* wurtzite aluminum nitride, hafnium dopant on an aluminum site adjacent to a zirconium dopant on an aluminum site, charge 0, spin 1, about Cs symmetry, nucleus: Al with 4 N at 1.85 to 1.89 Å, 3.23 Å from the atom with the most spin, mean of 2 alike: HSE06 hybrid DFT (remark: the ground state is unsure; the isotropic part lacks core polarization) isotropic ²⁷Al HFCC 11.5 MHz, axial part b of the aluminum-27 hyperfine interaction (A∥ = A_iso + 2b) 0.79 MHz
* α-Al2O3 in R-3c, Tc on Al's site, charge -1, spin 1/2, about C3 symmetry, nucleus: Al with 6 O at 1.81 to 1.99 Å, 3.52 Å from the atom with the most spin, mean of 3 alike: DD-PBE0 on HSE06 geometries (remark: the isotropic part lacks core polarization) isotropic ²⁷Al HFCC -1.58 MHz, axial part b of the aluminum-27 hyperfine interaction (A∥ = A_iso + 2b) 0.39 MHz